Calculated properties

We ran HSE06 hybrid DFT on potassium on the gallium site (KGa) in alpha-GaN (charge -1, spin 1/2, about Cs symmetry, nucleus: K with 5 N at 2.33 to 3.12 Å, part of the defect, 2.33 Å from the atom with the most spin) (remark: the isotropic part lacks core polarization) and found that its principal hyperfine constant A of ³⁹K with the least absolute value is 5.52 MHz, its potassium-39 hyperfine principal value, middle by magnitude is 5.52 MHz and its ³⁹K hyperfine tensor eigenvalue largest in magnitude is 25.6 MHz.